DFT results

| formula | space group | case | measured | method | remark | formation energy per atom [eV/atom] |
|---|---|---|---|---|---|---|
| Na2NbO6Sb | R-3 | R-3 order with 0% unlike pairs | - | PBE | - | -2.1 |
| AgW3 | Pm-3m | - | - | PBE | - | 0.5 |
| AlAuIn2Sb4 | P-4m2 | - | - | revTPSS | doubtful: it includes the strain energy of another functional's geometry | 0.1 |
| RuPd2NiGe4 | Pm | - | - | r2SCAN+rVV10 | doubtful: it includes the strain energy of another functional's geometry | -0.4 |
| Bi2Ga2Mn2O9 | Pbam | - | - | PBE+U | - | -2.0 |
| CdClSbSn | Amm2 | - | - | PET-OMAD-S (machine-learned potential) | - | -0.3 |
| AlB2-type TaB2 | P6/mmm | - | formation enthalpy = -0.752 eV/atom (hexagonal) | PBEsol | - | -0.7 |
| manganese telluride | Fm-3m | - | MnTe (NiAs type, P63/mmc): formation enthalpy = -111.3 kJ/mol | SevenNet-l3i5 (machine-learned potential) | not the ground state | -0.1 |